Calculated properties

Compound & Case & Method & Remark & Result \\
\hline
Pca2_1 Hf$_{0.5}$Zr$_{0.5}$O$_2$ (101) slab in vacuum (8 cation layers) & polar axis c, Hf and Zr in alternate planes, at -3% biaxial strain, bare & r2SCAN+rVV10 & the same calculation in HSE06 missed its lab check; it may have no barrier to the lower form; only metastable; the k-mesh can miss a band edge & IP (bulk VBM, P⁺ surface) 5.54 eV; ionisation potential from the bulk valence band maximum at the negatively polarised face 8.03 eV \\
c-HfO$_2$ (100) slab in vacuum (Fm-3m, 6 cation layers) & with 1 H2O taken up on each face per 25 Å² cell & r2SCAN+rVV10 & not checked against measurements; the film left that phase as it relaxed, and what it became depends on the search; sensitive to the arrangement of H; the k-mesh can miss a band edge & ionisation potential averaged over the two faces 6.77 eV; electron affinity referenced to the mean vacuum level of the two surfaces 2.09 eV; calculated E$_{gap}$ (counting any surface states) 4.68 eV \\
Pca2_1 ZrO$_2$ (011) slab in vacuum (8 cation layers) & polar axis c, at -3% biaxial strain, bare & r2SCAN+rVV10 & the same calculation in HSE06 missed its lab check; it may have no barrier to the lower form; only metastable; the k-mesh can miss a band edge & IP (bulk VBM, P⁺ surface) 6.48 eV; ionisation potential from the bulk valence band maximum at the negatively polarised face 7.76 eV \\